Crystal	Method	Shortest bond from adsorbate Rh to surface Rh [Å]	Shortest bond from adsorbate C to surface Rh [Å]	Shortest bond from adsorbate Cl to surface Rh [Å]	Rh-C bond length within the adsorbate [Å]	C-O bond length within the adsorbate [Å]	Rh-Cl bond length within the adsorbate [Å]
RhCl(CO) adsorbed on Rh(211)	rev-vdW-DF2	2.59	2.01	2.43	1.98	1.18	2.42